Simulation summary

Stillinger-Weber (force field) predicts that Cd2HgSeTe2 (space group Cm) has a G_H of 20.36 GPa, an isotropic Young's modulus in the Voigt–Reuss–Hill (VRH) scheme of 53.19 GPa, a polycrystalline Poisson's ratio ν (Hill average) of 0.306, an aggregate compressional wave velocity V_P of 3.316 km s⁻¹, a transverse sound velocity v_t of the polycrystalline aggregate of 1.753 km s⁻¹ and a Debye temperature from elastic constants of 184.3 K.

MACE-MPA-0 (machine-learned potential) gives YScAl4 (space group F-43m) a G_H of 60.63 GPa, an isotropic Young's modulus in the Voigt–Reuss–Hill (VRH) scheme of 146.8 GPa, a stiffness matrix element C11 of 171.3 GPa, a stiffness matrix element C12 of 41.05 GPa, a stiffness matrix element C44 of 57.80 GPa and a polycrystalline Poisson's ratio ν (Hill average) of 0.210.

GFN1-xTB (tight binding) predicts that Ga3AlP3Sb (space group No. 160) has a G_H of 31.01 GPa, an isotropic Young's modulus in the Voigt–Reuss–Hill (VRH) scheme of 80.71 GPa, a stiffness matrix element C11 of 113.5 GPa, a stiffness matrix element C12 of 46.17 GPa, a stiffness matrix element C13 of 42.88 GPa and a stiffness matrix element C33 of 118.5 GPa.

EAM (force field) predicts that Ta2Pd (space group P4/nmm) has a G_H of 54.24 GPa, an isotropic Young's modulus in the Voigt–Reuss–Hill (VRH) scheme of 147.5 GPa, a stiffness matrix element C11 of 217.3 GPa, a stiffness matrix element C12 of 157.7 GPa, a stiffness matrix element C13 of 156.2 GPa and a stiffness matrix element C33 of 207.7 GPa.

SOGGA predicts that CoPt7 (space group No. 225) has a G_H of 97.59 GPa, an isotropic Young's modulus in the Voigt–Reuss–Hill (VRH) scheme of 263.3 GPa, a stiffness matrix element C11 of 388.1 GPa, a stiffness matrix element C12 of 241.3 GPa, a stiffness matrix element C44 of 118.1 GPa and a highest spin moment of any atom of 2.072 Bohr magnetons.

PBEsol gives KRb2Sc3Te6 (space group No. 8) a G_H of 18.65 GPa, an isotropic Young's modulus in the Voigt–Reuss–Hill (VRH) scheme of 46.95 GPa, a highest Γ-point phonon frequency of the simulation cell of 239.0 cm^-1, an energy of mixing ΔE_mix (reference states: RbScTe2 and KScTe2, both in space group R3m) of 1.803 meV per atom, a polycrystalline Poisson's ratio ν (Hill average) of 0.259 and an aggregate compressional wave velocity V_P of 3.479 km s⁻¹.

PET-MAD-S 1.6 (machine-learned potential) gives ZrTiSi2 (space group Amm2) a G_H of 89.44 GPa, an isotropic Young's modulus in the Voigt–Reuss–Hill (VRH) scheme of 219.9 GPa, a polycrystalline Poisson's ratio ν (Hill average) of 0.229, an aggregate compressional wave velocity V_P of 7.163 km s⁻¹, a transverse sound velocity v_t of the polycrystalline aggregate of 4.246 km s⁻¹ and a Debye temperature from elastic constants of 551.8 K.

rigid-ion Morse (force field) predicts that Mg3ZnSi2O8 (space group No. 166) has a G_H of 100.5 GPa, an isotropic Young's modulus in the Voigt–Reuss–Hill (VRH) scheme of 255.4 GPa, a stiffness matrix element C11 of 323.4 GPa, a stiffness matrix element C12 of 121.5 GPa, a stiffness matrix element C13 of 110.6 GPa and a stiffness matrix element C33 of 337.5 GPa.

PET-MAD-S 1.6 (machine-learned potential) gives Sc6Si2TeSe3 (space group No. 5) a G_H of 49.59 GPa, an isotropic Young's modulus in the Voigt–Reuss–Hill (VRH) scheme of 120.0 GPa, a highest Γ-point phonon frequency of the simulation cell of 352.8 cm^-1, an energy of mixing ΔE_mix (reference states: Sc3SiSe2 and Sc3SiTe2, both in space group Immm) of 10.82 meV per atom, a polycrystalline Poisson's ratio ν (Hill average) of 0.210 and an aggregate compressional wave velocity V_P of 5.514 km s⁻¹.

LDA predicts that MgSnF6 (space group No. 225) has a G_H of 41.29 GPa, an isotropic Young's modulus in the Voigt–Reuss–Hill (VRH) scheme of 107.2 GPa, a stiffness matrix element C11 of 220.6 GPa, a stiffness matrix element C12 of 22.15 GPa and a stiffness matrix element C44 of 20.79 GPa.

PBEsol gives GeSi3O8 (space group P2/m) a G_H of 187.3 GPa, an isotropic Young's modulus in the Voigt–Reuss–Hill (VRH) scheme of 458.8 GPa, a polycrystalline Poisson's ratio ν (Hill average) of 0.224, an aggregate compressional wave velocity V_P of 10.50 km s⁻¹ and a transverse sound velocity v_t of the polycrystalline aggregate of 6.259 km s⁻¹.

PET-OMAD-S (machine-learned potential) gives AlGaTe5 (space group I-4) a G_H of 21.05 GPa, an isotropic Young's modulus in the Voigt–Reuss–Hill (VRH) scheme of 47.92 GPa, a highest Γ-point phonon frequency of the simulation cell of 308.7 cm^-1, an energy of mixing ΔE_mix (reference states: Ga2Te5 and Al2Te5, both in space group I4/m) of 0.898 meV per atom, a polycrystalline Poisson's ratio ν (Hill average) of 0.139 and an aggregate compressional wave velocity V_P of 2.948 km s⁻¹.

PET-MAD-S 1.6 (machine-learned potential) predicts that Sc4Pd4AgAu3 (space group No. 44) has a G_H of 40.15 GPa, an isotropic Young's modulus in the Voigt–Reuss–Hill (VRH) scheme of 107.4 GPa, a highest Γ-point phonon frequency of the simulation cell of 240.7 cm^-1, an energy of mixing ΔE_mix (reference states: ScPdAg and ScPdAu, both in space group I4mm) of -4.504 meV per atom, a polycrystalline Poisson's ratio ν (Hill average) of 0.337 and an aggregate compressional wave velocity V_P of 3.990 km s⁻¹.

MACE-MPA-0 (machine-learned potential) predicts that NaMgAsO4 (space group I-4) has a G_H of 20.56 GPa, an isotropic Young's modulus in the Voigt–Reuss–Hill (VRH) scheme of 53.44 GPa, a stiffness matrix element C11 of 76.26 GPa, a stiffness matrix element C12 of 27.52 GPa, a stiffness matrix element C13 of 35.35 GPa and a stiffness matrix element C33 of 53.88 GPa.

BEEF-vdW predicts that Ca2SeH2 (space group No. 139) has a G_H of 24.26 GPa, an isotropic Young's modulus in the Voigt–Reuss–Hill (VRH) scheme of 61.62 GPa, a stiffness matrix element C11 of 115.8 GPa, a stiffness matrix element C12 of 8.33 GPa and a stiffness matrix element C13 of 17.61 GPa.

PBEsol predicts that AgGaTe2 (space group I-42d) has a G_H of 18.14 GPa, an isotropic Young's modulus in the Voigt–Reuss–Hill (VRH) scheme of 48.45 GPa, a stiffness matrix element C11 of 65.74 GPa, a stiffness matrix element C12 of 41.60 GPa, a stiffness matrix element C13 of 41.48 GPa and a stiffness matrix element C33 of 62.23 GPa.